With r2SCAN meta-GGA, we obtain for monoclinic K<sub>2</sub>CrPu<sub>3</sub>O<sub>12</sub> (space group C2/m) a mean electron mass of 2.80 m_e.
Calculations on monoclinic Sr<sub>2</sub>LaNbO<sub>6</sub> (space group C2/m) with r2SCAN meta-GGA yield a mean electron mass of 1.10 m_e.
With r2SCAN meta-GGA, we obtain for AgSbOS (space group Pbcm) a mean electron mass of 0.65 m_e.
Calculations on MnPtTiO6 (space group P-31c) with r²SCAN+U yield a mean electron mass of 2.00 m_e.
Calculations on BaGaAs (space group P3m1) with r²SCAN+rVV10 yield a mean electron mass of 0.34 m_e.
Calculations on monoclinic CaAl<sub>2</sub>TiO<sub>6</sub> (space group C2/c) with r2SCAN meta-GGA yield a mean electron mass of 25.00 m_e.
With r²SCAN+U, we obtain for MgMo2O2(PO4)2 (space group P1) a mean electron mass of 1.60 m_e.
With r²SCAN+U, we obtain for monoclinic ordered CaW<sub>0.5</sub>Mo<sub>0.5</sub>O<sub>3</sub> (space group P2<sub>1</sub>/c) a mean electron mass of 2.10 m_e.
Calculations on trigonal GdCrPoO<sub>6</sub> (space group P-31c) with r2SCAN meta-GGA yield a mean electron mass of 6.00 m_e.
With r2SCAN meta-GGA, we obtain for tetragonal tantalum oxide nitride (space group I4<sub>1</sub>md) a mean electron mass of 0.41 m_e.
With r²SCAN+rVV10, we obtain for monoclinic KNa<sub>2</sub>In<sub>3</sub>Cl<sub>6</sub> (space group C2/m) a mean electron mass of 1.10 m_e.
With r2SCAN meta-GGA, we obtain for monoclinic Zn<sub>4</sub>V<sub>2</sub>O<sub>9</sub> (space group P2<sub>1</sub>) a mean electron mass of 4.30 m_e.